Within BEEF-vdW, a gallium-for-aluminum substitution ($\mathrm{Ga_{Al}}$) (site 4 of 4) in CaMg$_3$Al$_8$ (P3m1) (1 in 24) is found to have a density of states N(E) averaged over approximately E$_F$ ± 0.4 eV of 0.433 states/eV per atom.

Within r²SCAN+SOC, Ca$_2$Ag$_5$Zn$_2$ (P4/mmm) is found to have a density of states N(E) averaged over approximately E$_F$ ± 0.4 eV of 0.367 states/eV per atom.

Within hybrid DFT (HSE06), a neutral N vacancy in HfZrSnN (P-6m2) (32-atom cell) is found to have a density of states N(E) averaged over approximately E$_F$ ± 0.4 eV of 0.360 states/eV per atom.

Within DFT (LDA), Ca$_2$MnPd$_9$ (P4/mmm) is found to have a density of states N(E) averaged over approximately E$_F$ ± 0.4 eV of 0.832 states/eV per atom, a spin polarisation in the vicinity of the Fermi level of -0.51 % and a largest on-site spin moment of 3.947 μ_B.

Within DFT (LDA), Ti substituting for Zr in ZrNbV4 (F-43m) (1 in 4) is found to have a density of states N(E) averaged over approximately E$_F$ ± 0.4 eV of 1.552 states/eV per atom.

Ti$_3$WAl$_2$ (P4/mmm) was studied in hybrid DFT (HSE06), where its density of states N(E) averaged over approximately E$_F$ ± 0.4 eV equals 0.432 states/eV per atom.

Within r²SCAN+D3(BJ)-ATM+SOC, a neutral vacant yttrium site ($\mathrm{Va_{Y}}$) in YAuSi (P6$_3$/mmc) (24-atom cell) is found to have a density of states N(E) averaged over approximately E$_F$ ± 0.4 eV of 0.444 states/eV per atom.

Within DFT (LDA), a neutral vacant tellurium site ($\mathrm{Va_{Te}}$) (next to 3 Hf) in a sheet of Hf$_2$NbTe$_6$ (27-atom cell) is found to have a density of states N(E) averaged over approximately E$_F$ ± 0.4 eV of 0.461 states/eV per atom.

Within HSEsol, Sb substituting for Sn (site 2 of 3) in SnGe (P-1) (1 in 12) is found to have a density of states N(E) averaged over approximately E$_F$ ± 0.4 eV of 0.165 states/eV per atom.

Within hybrid DFT (HSE06), Ti substituting for Al in AlB2 (P6/mmm) (1 in 24) is found to have a density of states N(E) averaged over approximately E$_F$ ± 0.4 eV of 0.100 states/eV per atom.

A scandium-for-zirconium substitution ($\mathrm{Sc_{Zr}}$) (site 2 of 2) in Zr$_4$Ti$_2$NbN$_7$ (R$\bar{3}$m) (25% Sc) was studied in GAM, where its density of states N(E) averaged over approximately E$_F$ ± 0.4 eV equals 0.376 states/eV per atom.

Within r²SCAN+D3(BJ), Ti substituting for Ta (12-fold site) in Ta3B2 (P4/mbm) (1 in 18) is found to have a density of states N(E) averaged over approximately E$_F$ ± 0.4 eV of 0.300 states/eV per atom.

Within hybrid DFT (HSE06), P substituting for C (next to 3 Ta and 3 Ti) in TaTi2C3 (P-3m1) (1 in 12) is found to have a density of states N(E) averaged over approximately E$_F$ ± 0.4 eV of 0.195 states/eV per atom.

Within DFT (LDA), a neutral Te-on-S antisite (site 5 of 5) in Nb2W2S5Te3 (P3m1) (36-atom cell) is found to have a density of states N(E) averaged over approximately E$_F$ ± 0.4 eV of 0.474 states/eV per atom.

ZrNbW$_2$N$_4$ (P$\bar{6}$m2) was studied in hybrid DFT (HSE06), where its density of states N(E) averaged over approximately E$_F$ ± 0.4 eV equals 0.185 states/eV per atom.

FeCuPt$_3$Pd$_4$ (Fmm2) was studied in DFT (PBEsol), where its density of states N(E) averaged over approximately E$_F$ ± 0.4 eV equals 0.958 states/eV per atom, its spin polarisation in the vicinity of the Fermi level equals -10.96 %, its largest on-site spin moment equals 3.199 μ_B and its excess enthalpy over a mechanical mixture of I4/mmm FePt$_4$Pd$_4$ and I4/mmm FeCu$_4$Pd$_4$ equals -17.12 meV per atom.

Within DFT (r2SCAN), neutral germanium on the nickel site ($\mathrm{Ge_{Ni}}$) (13-fold site) in Ni$_2$Ge (P$\bar{6}$2m) (27-atom cell) is found to have a density of states N(E) averaged over approximately E$_F$ ± 0.4 eV of 0.301 states/eV per atom.

Within BEEF-vdW, CaTi$_2$O$_4$ (Cmcm) is found to have a density of states N(E) averaged over approximately E$_F$ ± 0.4 eV of 0.458 states/eV per atom.

Within v2-sregTM, A15 Nb$_3$Ir is found to have a density of states N(E) averaged over approximately E$_F$ ± 0.4 eV of 0.757 states/eV per atom.

Within r²SCAN+SOC, a neutral Cu vacancy in Cu2SiTe4 (I-42m) (35-atom cell) is found to have a density of states N(E) averaged over approximately E$_F$ ± 0.4 eV of 0.623 states/eV per atom.

Cu substituting for Ga in Ti2GaC MAX phase (P63/mmc) (25% Cu) was studied in r²SCAN+SOC, where its density of states N(E) averaged over approximately E$_F$ ± 0.4 eV equals 0.476 states/eV per atom.

A neutral Rh-on-Sc antisite (14-fold site) in Sc6RhTe2 (P31m) (27-atom cell) was studied in r²SCAN+SOC, where its density of states N(E) averaged over approximately E$_F$ ± 0.4 eV equals 0.841 states/eV per atom.

The (11-20) surface of ZrCuAl (P-6m2) (6.3 Å film) was studied in DFT (r2SCAN), where its density of states N(E) averaged over approximately E$_F$ ± 0.4 eV equals 0.815 states/eV per atom.

Within HSE12, V$_2$WNi (P4/mmm) (remark: doubtful: the cells may be in different spin or electronic states, so their differences needn't come from the stated change) is found to have a density of states N(E) averaged over approximately E$_F$ ± 0.4 eV of 0.671 states/eV per atom.

Within DFT (PBEsol), an iron-for-nickel substitution ($\mathrm{Fe_{Ni}}$) in YNi$_4$In (F$\bar{4}$3m) (1 in 16) is found to have a density of states N(E) averaged over approximately E$_F$ ± 0.4 eV of 0.812 states/eV per atom, a spin polarisation in the vicinity of the Fermi level of -10.71 % and a largest on-site spin moment of 2.341 μ_B.

A gold-for-cobalt substitution ($\mathrm{Au_{Co}}$) in Na$_2$CoSe$_2$ (Ibam) (1 in 6) was studied in DFT (PBEsol) (remark: not the ground state), where its density of states N(E) averaged over approximately E$_F$ ± 0.4 eV equals 0.631 states/eV per atom, its spin polarisation in the vicinity of the Fermi level equals -45.89 %, its total spin moment per cell equals 15.35 μ_B and its largest on-site spin moment equals 2.155 μ_B.

Within hybrid DFT (HSE06), Au substituting for Pt in Y2PtSi3 (P6/mmm) (1 in 4) is found to have a density of states N(E) averaged over approximately E$_F$ ± 0.4 eV of 0.271 states/eV per atom.

Within DFT (r2SCAN), CaIrP (P2$_1$3) is found to have a density of states N(E) averaged over approximately E$_F$ ± 0.4 eV of 0.228 states/eV per atom.

Within hybrid DFT (HSE06), a neutral Ga-on-Sc antisite (14-fold site) in Sc3Rh4Ga (R-3m) (32-atom cell) is found to have a density of states N(E) averaged over approximately E$_F$ ± 0.4 eV of 0.235 states/eV per atom.

Within DFT (LDA), MgYPd (P$\bar{6}$2m) is found to have a density of states N(E) averaged over approximately E$_F$ ± 0.4 eV of 0.755 states/eV per atom.

Within HISS, Pt$_2$Ag (I4/mmm) is found to have a density of states N(E) averaged over approximately E$_F$ ± 0.4 eV of 0.684 states/eV per atom.

An indium-for-silicon substitution ($\mathrm{In_{Si}}$) in NbCoSi (P4/nmm) (1 in 8) was studied in DFT (r2SCAN), where its density of states N(E) averaged over approximately E$_F$ ± 0.4 eV equals 0.470 states/eV per atom.